DFT results

[the study of a defect (r²SCAN, along one configuration coordinate)] Ca7V3N9 [P21/m], Ti on V's site: Huang-Rhys factor of the defect = 5.1, room-temperature spectral width of the acceptor emission = 0.38 eV